A 2D sheet of HfZrSn2Se8 (-1.2% uniaxial strain in its plane, at right angles to a shortest lattice vector) was studied in MACE-MPA-0 (machine-learned potential), where its energy relative to the unstrained structure equals 0.939 meV/atom and its uniaxial stress (tension positive) equals -0.581 N/m.
Within PBE+U, ordered Hf0.5Ti0.5O2 [No. 119] (+2% biaxial strain in the (001) plane) is found to have an energy relative to the unstrained structure of 8.789 meV/atom and a ⟨σ_∥⟩ (tension positive) of 5.360 GPa.
ordered Si0.5Ge0.5 [No. 164] (+2.4% biaxial strain in the (0001) plane) was studied in PBEsol, where its energy relative to the unstrained structure equals 14.44 meV/atom and its ⟨σ_∥⟩ (tension positive) equals 4.277 GPa.
ZrTiPd2Si4 [No. 6] (+1% biaxial strain in the (100) plane) was studied in PET-OMAD-S (machine-learned potential), where its energy relative to the unstrained structure equals 1.325 meV/atom and its ⟨σ_∥⟩ (tension positive) equals 1.337 GPa.
Na2TaNbO6 [P4/mmm] (+3.38% shear strain between [001] and [100]) was studied in PBE, where its energy relative to the unstrained structure equals 3.463 meV/atom and its shear component of the stress tensor equals 2.614 GPa.
Within PET-OMat-S (machine-learned potential), ZnGeO3 [No. 15] (+2.4% uniaxial strain along [001]) is found to have an energy relative to the unstrained structure of 1.704 meV/atom and a uniaxial normal stress (compression negative) of 1.784 GPa.
Within PET-OMAD-S (machine-learned potential), HT-LiCoO2 (+1.5% uniaxial strain along [0001], other dimensions held) is found to have an energy relative to the unstrained structure of 1.241 meV/atom and a uniaxial normal stress (compression negative) of 3.377 GPa.
Within MACE-MPA-0 (machine-learned potential), Ga3PAs2 [No. 8] (+1% uniaxial strain along [010]) is found to have an energy relative to the unstrained structure of 0.718 meV/atom and a uniaxial normal stress (compression negative) of 1.009 GPa.
Within r2SCAN+D3(BJ), In2Ga3N2As3 [No. 44] (-0.5% uniaxial strain along [100]) is found to have an energy relative to the unstrained structure of 0.220 meV/atom and a uniaxial normal stress (compression negative) of -0.646 GPa.
Ru2GeSi [P21] (-0.8% uniaxial strain along [001]) was studied in PBEsol, where its energy relative to the unstrained structure equals 0.492 meV/atom and its uniaxial normal stress (compression negative) equals -1.432 GPa.
Within LDA, wurtzite GaN [P63mc] (+2% biaxial strain in the (0001) plane) is found to have an energy relative to the unstrained structure of 11.88 meV/atom and a ⟨σ_∥⟩ (tension positive) of 8.455 GPa.
AuCu2 [P-3m1] (-3% uniaxial strain along [0001]) was studied in rev-vdW-DF2 (remark: doubtful), where its energy relative to the unstrained structure equals 7.113 meV/atom and its uniaxial normal stress (compression negative) equals -4.794 GPa.